When the Σ3 (111)[1-10] symmetric tilt grain boundary in bcc Mo (pulled along its normal at 0 K with the lateral lattice held, 30-site bicrystal 4.5 Å across at its narrowest with boundaries 14 Å apart, 520 eV cutoff, strain counted from the clean bicrystal's length, tension positive) is calculated with r²SCAN (remark: not fully relaxed), the axial stress at an applied strain of 22.5% is 25.9 GPa and the axial stress at an applied strain of 24% is 26.2 GPa.